Computed values

According to DD-PBE0 on HSE06 geometries, O-site Cl next to Zr-site Hf in baddeleyite (ZrO2) (charge 0, spin 1/2, on the O site with 3 Zr at a mean 2.09 Å, about C1 symmetry, nucleus: Zr with 6 O at 2.10 to 2.27 Å and 1 Cl at 2.44 Å, with the most spin) (remark: hardly checked against measurements for such a metal; the orbital term is left out, and may be large; the isotropic part lacks core polarization) has a Zr-91 spin-dipolar hyperfine constant A_dip (A∥ = A_iso + 2A_dip) of -10.4 MHz.
According to HSE06, Hf-site Al next to Hf-site Sc in HfZrO4 [Pc] (polar orthorhombic phase, Hf and Zr in alternate (001) planes, charge -1, spin 1/2, about C1 symmetry, nucleus: Zr with 7 O at 2.02 to 2.33 Å, 2.33 Å from the atom with the most spin) (remark: this charge is never the stable one; the isotropic part lacks core polarization) has a Zr-91 spin-dipolar hyperfine constant A_dip (A∥ = A_iso + 2A_dip) of -0.46 MHz.